Computed values

r2SCAN meta-GGA run on KLi6BiO6 [R-3m], at 600 K finished: frequency at which the normalised accumulated lattice thermal conductivity for 100 nm crystallites reaches 50% = 74 cm-1, frequency at which the normalised accumulated lattice thermal conductivity for 100 nm crystallites reaches 90% = 403 cm-1
r2SCAN meta-GGA run on Al5C3N [P63/mmc, No. 194], evaluated at temperature T = 300 K finished: frequency at which the normalised accumulated lattice thermal conductivity for 100 nm crystallites reaches 50% = 211 cm-1, frequency at which the normalised accumulated lattice thermal conductivity for 100 nm crystallites reaches 90% = 420 cm-1
r2SCAN meta-GGA run on gadolinium tantalum oxide GdTa7O19 [P-6c2, No. 188], evaluated at temperature T = 300 K finished: frequency at which the normalised accumulated lattice thermal conductivity for 100 nm crystallites reaches 50% = 71 cm-1, frequency at which the normalised accumulated lattice thermal conductivity for 100 nm crystallites reaches 90% = 268 cm-1
r2SCAN meta-GGA run on ordered CuIn0.5Ga0.5S2 [I-4, No. 82], evaluated at temperature T = 600 K finished: frequency at which the normalised accumulated lattice thermal conductivity for 100 nm crystallites reaches 50% = 44 cm-1, frequency at which the normalised accumulated lattice thermal conductivity for 100 nm crystallites reaches 90% = 74 cm-1